Computed values

formula & symmetry & theory & volume [Å³/atom] \\
\hline
Sn$_{4}$GeSi$_{7}$ & Cm, No. 8 & SevenNet-0 (machine-learned potential) & 24.9 \\